Computed values

According to PBEsol, the (10-10) surface of Fe5Sn (P-3m1) (3.5 Å film) has a density of states N(E) averaged over approximately E_F ± 0.2 eV of 0.813 states/eV per atom and a largest on-site spin moment of 2.759 μB.
At the r²SCAN level, the (101) AlAu2La2 surface (P4/mbm, #127) (10.8 Å thick layer) shows a density of states N(E) averaged over approximately E_F ± 0.2 eV of 0.672 states/eV per atom.
At the HSE06 level, Zn5AgSc4 (P4/mmm, #123) shows a density of states N(E) averaged over approximately E_F ± 0.2 eV of 0.432 states/eV per atom.
According to r²SCAN+SOC, WMo8 (I4/mmm) has a density of states N(E) averaged over approximately E_F ± 0.2 eV of 0.539 states/eV per atom.
At the PBEsol level, the (10-10) surface of PdNi5 (P-3m1) (11.0 Å film) shows a density of states N(E) averaged over approximately E_F ± 0.2 eV of 1.657 states/eV per atom, a spin polarization P close to the Fermi level of -76.42 % and a largest on-site spin moment of 0.829 μB.
According to LDA, Sn2Zr4CN (P-3m1, #164) has a density of states N(E) averaged over approximately E_F ± 0.2 eV of 0.414 states/eV per atom.
According to r²SCAN, the (001) surface of NbNi4P2 (P42/mnm) (8.8 Å film) has a density of states N(E) averaged over approximately E_F ± 0.2 eV of 0.736 states/eV per atom.
At the r²SCAN level, the (100) Al2AuPtLa surface (P4/nmm, #129) (6.6 Å thick layer) shows a density of states N(E) averaged over approximately E_F ± 0.2 eV of 0.689 states/eV per atom.
At the r²SCAN+rVV10 level, the (110) Cr3Si4 surface (I4/mmm, #139) (10.7 Å thick layer) shows a density of states N(E) averaged over approximately E_F ± 0.2 eV of 0.465 states/eV per atom.
At the HSE06 level, the (10-10) Pb2Ti6O surface (P-3m1, #164) (5.1 Å thick layer) shows a density of states N(E) averaged over approximately E_F ± 0.2 eV of 0.701 states/eV per atom.
At the r²SCAN level, the (0001) Cu3Ni2Pt surface (R-3m, #166) (12.5 Å thick layer) shows a density of states N(E) averaged over approximately E_F ± 0.2 eV of 0.616 states/eV per atom and a largest on-site spin moment of 0.759 μB.
At the LDA level, the (110) AlNi2Ta surface (Fm-3m, #225) (12.6 Å thick layer) shows a density of states N(E) averaged over approximately E_F ± 0.2 eV of 0.648 states/eV per atom.